First-principles data

Within r²SCAN, monoclinic Al3N4Y (space group #8) (remark: signs depend on the cell's orientation) is found to have a linear electrooptic coefficient r33 (electronic only) of -0.03 pm/V and a linear electrooptic coefficient r11 (electronic only) of -0.01 pm/V.
Within r²SCAN, Ta2MoPt (space group P4/mmm) is found to have an EFG Vzz (Pt) of 5.83 ×10²¹ V/m² and a platinum electric field gradient (EFG) asymmetry parameter of 0.00.
CuInS2(110)/SiGe(110) was studied in r2SCAN+rVV10, where its interface dipole equals -0.14 eV.
PbSe(100) on top of Cu2CdGeTe4(001) was studied in r2SCAN+rVV10 with HSE06 band edges (remark: this method missed its lab check), where its VBO (PbSe relative to Cu2CdGeTe4) equals -0.21 eV and its CBO (PbSe relative to Cu2CdGeTe4) equals -0.51 eV.
A random alloy of LaTi0.875Sc0.125O3 (space group Pnma) was studied in r2SCAN+U, where its net spin magnetic moment per atom equals 0.00 μ_B/atom.
tetragonal Al4Co5Si (space group #123) was studied in r2SCAN with spin–orbit coupling, where its magnetic anisotropy energy density equals -0.022 MJ/m³ and its magnetic anisotropy energy (MAE) equals -0.0039 meV per magnetic atom.
Vanadium on the aluminum site in orthorhombic Al4O7Sn (space group #31) (at (0.24, 0.67, 0.01) on the 4b Wyckoff position) was studied in r2SCAN with HSE06 band edges, where its (-/2-) level relative to the valence band maximum equals 4.48 eV and its (-/2-) level's depth below the conduction band minimum equals 0.19 eV.
Within r²SCAN, monoclinic HNa2O3P (space group #14) (300 K) is found to have an anharmonic linewidth/frequency (heat-capacity-weighted, %) of 3.3.